LDA gives NbWMo2Ge8 (Pmmm) a density of states within about 0.4 eV of the Fermi energy of 0.297 states/eV per atom.